Simulation summary

According to r2SCAN with semicore states, an O atom (bonded to 2 Ga and 1 Zn at 1.84 to 1.99 Å) in amorphous indium gallium zinc oxide with an atomic ratio of In:Ga:Zn = 2:3:1 (quenched structure 7, no defects) (remark: such values missed their lab check; a learned potential made the glass) has a ¹⁷O quadrupolar coupling constant C_Q of 4.14 MHz.
At the transition-state theory on PBEsol level, W/Cu(2 ML)/Ru(0001) (single adatom, pseudomorphic film) (remark: not checked against measurements; the adatom is metastable, as it's lower once it enters or rearranges the surface; it's partly embedded in the top layer; functionals disagree on its spin; the added element's arrangement is assumed; the prefactor is assumed, and may be tenfold off; only a scale, as the barrier is under 3 kT) shows a Γex per path for adatom exchange with a surface atom at 400 °C of 1.3e+12 s⁻¹.
According to HISS, the Ag interstitial (Ag_i) in sapphire (Al2O3) (total magnetization (μB): 1 for q = +2, 0 for q = +1) (remark: the same atoms are lower as another defect; this method missed its lab check) has a (+/2+) level relative to the valence band maximum of 2.46 eV and a (+/2+) level's depth below the conduction band minimum of 6.99 eV.
At the level of a mean-field microkinetic model on optB88-vdW//rev-vdW-DF2 (worse than guessing on published processes), MeCpRh(CHD)/O2 thermal ALD of Rh on Rh(111) (doses: 10 Pa for 2 s then 100 Pa for 10 s, with 5 s purges, chd: 1,3-cyclohexadiene) (remark: this model missed its lab check; depends on steps whose barriers are unknown; the model has no sink for the precursor's carbon, so any that stays limits growth; self-limited growth) shows a net growth per cycle (GPC) of Rh at 200 °C of 3.4 atoms/nm², a net growth per cycle (GPC) of Rh at 300 °C of 2.9 atoms/nm² and a net growth per cycle (GPC) of Rh at 400 °C of 2.6 atoms/nm².
At the PBEsol on r2SCAN geometries level, an Ir substitutional (IrOs) in hexagonal Os (P63/mmc) (remark: not checked against measurements) shows a solution energy of Ir relative to bulk Ir of -0.04 eV.
At the r²SCAN level, the 13 non-hydroxyl O atoms (those within 4 Å of the defect) at interstitial H (charge +1; as a hydroxyl; nearest metals Ga at 2.5 Å, Ga at 2.5 Å, Ga at 2.8 Å, Zn at 3.1 Å and Zn at 3.3 Å) in amorphous oxide of Ga and Zn in the atomic ratio 5:1 (remark: not checked against measurements; a learned potential made the glass; without the cell's charged background, about 0.2 eV higher per unit of positive charge) shows an average O 1s XPS binding-energy shift (initial-state approximation, referenced to the same atoms without the defect) of 0.16 eV.
According to r2SCAN+rVV10, an N atom (in C7H12HfNO; bonded to 2 C and Hf; accepting an H bond from O) of the adsorbed product of the step O-Hf(C5H5)(NMe2)2* + H2O → O-Hf(C5H5)(NMe2)(OH)* + HNMe2 (earlier: HfCp(NMe2)3 binds at O-H and loses NMe2 as HNMe2) on amorphous Ta2O5 with 4.7 OH groups/nm² (at a coverage of 0.79/nm²) (remark: one small patch, and a learned potential made the glass; the surface is metastable, as it has a lower form; the product may have lower forms) has an interatomic distance between bonded N and C atoms of 1.46 angstrom, an interatomic distance between bonded N and Hf atoms of 2.05 angstrom, an accepted H-bond length (H···acceptor, O donor) of 1.98 angstrom and a Δz above the uppermost heavy atom of the adsorbate-free surface of 0.1 angstrom.
According to LAK on r2SCAN geometries, an O atom (bonded to 3 In; 2.77 Å from the defect) at an O vacancy with one H 2.7 Å away (charge -1; as H on metal; the missing O was bonded to 3 In and 1 Zn; the metals nearest to the vacant site are In at 1.5 Å, In at 2.1 Å, Zn at 2.2 Å, In at 2.4 Å and In at 3.7 Å) in amorphous oxide of In and Zn in the atomic ratio 2:1 (remark: such values missed their lab check; a learned potential made the glass; it may ionize in a larger cell; metals trap two of the electrons, and in HSE06 such forms are almost never as stable as charge +1) has a ¹⁷O quadrupolar coupling constant C_Q of 3.82 MHz.
At the r2SCAN+rVV10 level, a polar orthorhombic Hf0.5Zr0.5O2(111) thin film (space group Pca2_1) with platinum (111) top and bottom electrodes shorted together (6 cation planes thick, ordered alloy, fcc Pt strained to fit the film, abrupt single-domain model, polarization counted from cubic fluorite, with 1/2 O removed for each outermost cation at its top interface, polarized toward the top interface) (remark: the same calculation in HSE06 missed its lab check; an electrode reconstructed) shows an electron barrier Φe at the interface with negative bound polarization charge of 2.40 eV, an electron barrier height for polarization directed toward the interface of 2.17 eV, a depth of the valence-band maximum below the electrode Fermi level (P away from the interface) of 2.19 eV and a hole barrier height for polarization directed toward the interface of 2.42 eV.
According to DD-PBE0 on r2SCAN geometries, an extra Ag atom in amorphous AlN (Fermi level at mid-gap) (remark: not checked against measurements; a learned potential made the glass) has a charge state with the lowest formation energy of 1 e.
According to r2SCAN on r2SCAN+rVV10 geometries, a Zr atom (in C4H12N2Zr; bonded to 2 N, and to 3 O of the surface) of the adsorbed product of the step O-H* + O-Zr(NMe2)3* → (O)2Zr(NMe2)2* + HNMe2 (earlier: Zr(NMe2)4 binds at O-H and loses NMe2 as HNMe2) on hydroxylated hexagonal La2O3(0001), with 10.0 OH per nm² (coverage 0.83 per nm²) (remark: one of several forms of this termination; the surface is metastable, as it has a lower form; the product may have lower forms) has a ground-state q_Bader(Zr) of 2.47 e.
At the transition-state theory on HSE06-D3(BJ)//r2SCAN+rVV10 level, the etch step (*N)2(*NH)Si(NH2) + HF(g) → (*N)(*NH)SiF(NH2) + *NH (HF breaking the Si-N back bond (to *N), with a neighbouring group of the surface as the proton's relay) on non-crystalline Si3N4 with surface concentrations [NH2] = 4.3 nm⁻² and [NH] = 4.3 nm⁻² (Si site with initial Si-N bond lengths of 1.71, 1.71, 1.81 and 1.85 Å, cleavage of the 1.85 Å bond, 1.16 nm² surface cell) (remark: r2SCAN+rVV10 missed its lab check on barriers; a higher saddle may lie on the way; its edge-sharing tetrahedra may be unusually reactive; one patch of a glass that a learned potential made; one site of one small amorphous model; the saddle covers only a later part of the step; the surface is metastable, as it has a lower form) shows a log10 of the reaction rate per free site in s⁻¹ from the gas phase at 1 Torr and 250 °C of -0.7, a log10 of the reaction rate per free site in s⁻¹ from the gas phase at 1 Torr and 600 °C of 0.2, a base-10 log of the barrier-crossing rate constant (s⁻¹) at 25 °C, intermediate as initial state of -2.3, a base-10 log of the barrier-crossing rate constant (s⁻¹) at 250 °C, intermediate as initial state of 4.2 and a base-10 log of the barrier-crossing rate constant (s⁻¹) at 600 °C, intermediate as initial state of 7.8.
At the HSE06 level, a Ge dangling bond (backed by two Ge and one O) with added NH2 near the interface of Al2O3 on Ge(001) (0.8 Å into the Ge from interface 1, the upper (001) face of Ge against Al2O3) (remark: one site in one model; shallow levels aren't counted; a lower structure may be missing; the passivant also bonds to other atoms) shows a charge state of lowest formation energy over the whole Ge band gap of 0.00 e.
According to HSE06 on r2SCAN+rVV10 geometries, polar Pca2₁ ZrO2 containing Er on 6.25% of cation sites together with compensating O-site vacancies on 1.56% of O sites ((001) epitaxial film, biaxial strain of 0%, alloy modelled by one Zr30Er2O63 SQS, spatially uniform switching by oxygen transit through the metal planes, via Pbcm) (remark: 4f levels left out) has a calculated band gap (at the transition state) of 4.63 eV.
At the r²SCAN level, an In atom (bonded to 5 O; 2.86 Å from the defect) at interstitial H (charge -1; as H on metal; nearest metals In at 1.9 Å, In at 2.0 Å, In at 2.9 Å, Zn at 3.1 Å and Zn at 3.4 Å) in amorphous In-Zn oxide (In:Zn = 5:1) (remark: such values missed their lab check, which had only other elements; a learned potential made the glass; usually not the lowest form at this charge) shows a C_Q(¹¹⁵In) of 275 MHz and an EFG asymmetry parameter η of 0.55.
At the r²SCAN level, Zn on Si's site near the interface of pseudomorphic Si0.75Ge0.25 on Si(001) (2.0 Å into the Si0.75Ge0.25 from interface 1, at a site bonded to 4 Si, Fermi level at the VBM of Si0.75Ge0.25, against hcp Zn and Si) (remark: one site in one model; not checked against measurements) shows an E_f (q = -1) of 1.88 eV and an E_f (q = -2) of 2.11 eV.
At the r2SCAN+rVV10 level, the reaction Co* + 2 HCl(g) + 2 NH3(g) → Co vacancy holding 2 H + CoCl2(NH3)2(g) at a top Co atom (originally bonded to 5 O) on clean CoO(100) (lateral cell area of 1.42 nm²) (remark: not checked against measurements; a structure isn't fully relaxed; another spin state is close in energy) shows an overall reaction energy per removed atom of -2.26 eV.
At the r²SCAN level, an O atom (bonded to 3 In and 1 Zn; 3.00 Å from the defect) at interstitial H (charge -1; as H on metal; nearest metals Zn at 1.7 Å, Zn at 1.7 Å, Zn at 2.1 Å, Zn at 2.6 Å and In at 3.1 Å) in amorphous oxide of In and Zn in the atomic ratio 1:5 (remark: not checked against measurements; a learned potential made the glass; usually not the lowest form at this charge; without the cell's charged background, about 0.2 eV higher per unit of positive charge; with the core hole its sign may differ) shows an initial-state O 1s core-level binding energy shift relative to the O average in the defect-free film of 0.16 eV and an initial-state ΔBE(O 1s) vs. the same atom without the defect of 0.27 eV.
At the PBEsol ΔSCF on r2SCAN geometries level, Mg on Zr's site next to Ta on Zr's site in monoclinic ZrO2 (P21/c) (charge -1, atom: Mg with 7 O at 2.01 to 2.61 Å, part of the defect) (remark: such values missed their lab check, which had only other elements; the frozen core may make Mg's shifts 10 to 20% too large) shows a ΔEB(Mg 2p) relative to Mg_Zr (q = -2) of 0.14 eV.
According to rev-vdW-DF2, H loss from cyclo[CH(SiH2)CHCHCHCH]* to the surface, giving cyclo[CH(SiH)CHCHCHCH]* + H*, on Si/Ti-terminated Ti5Si3(0001) (remark: not checked against measurements; the program warned about an electronic state) has a surface reaction energy ΔE, each adsorbate in its own cell of -0.75 eV.
According to DD-RSH-CAM, the Au interstitial (Au_i) in rhombohedral perovskite AlLaO3 (remark: a lower state may be missing; the guest may have taken a host atom's site; not converged with the cell's size; spin-orbit coupling matters here, and is left out; less sure for a partly filled d or f shell; r2SCAN misplaces the host's 4f levels; the host's gap may be too wide; this method missed its lab check) has a (-/+) level relative to the valence band maximum of 4.68 eV and a (-/+) level's depth below the conduction band minimum of 1.74 eV.
According to HSE06, interstitial O near the interface in model 2 of a-SiO2 on a-InGaZnO4 (within the a-InGaZnO4 film, 4.0 Å away from interface no. 2, (2 In, 1 Zn)-coordinated at net charge +2, (2 In, 1 Zn)-coordinated at net charge -2) (remark: one site in one model; the glass itself may hold the carrier; the defect moves or rebonds away from this site; not converged with the cell's size; this method missed its lab check) has an ε(0/-2) − E_VBM, a-InGaZnO4 of 1.87 eV, a depth of the (0/-2) defect level below the conduction band edge of amorphous InGaZnO4 of 0.75 eV, an ε(0/-2) − E_VBM, a-SiO2 of 2.60 eV and a depth of the (0/-2) defect level below the conduction band edge of amorphous SiO2 of 4.87 eV.
At the DD-PBE0 on HSE06 geometries level, a vacancy–Si defect pair (VP–SiIn) in zinc-blende InP (charge +1, spin 1/2, about Cs symmetry, nucleus: In with 4 P at 2.54 to 2.61 Å, 4.03 Å from the atom with the most spin, mean of 2 alike) shows a Voronoi spin population of the atom of 0.028 electrons.
At the HISS level, a V_N–O complex near the Si3N4/polar Al0.25Ga0.75N interface (amorphous Si3N4 on Al0.25Ga0.75N(000-1) (N face), interface no. 2, 1.4 Å from the interface into the Si3N4) (remark: one site in one model; the same calculation in HSE06 missed its lab check) shows an Et − Ev (+1/-1), Al0.25Ga0.75N of 3.59 eV.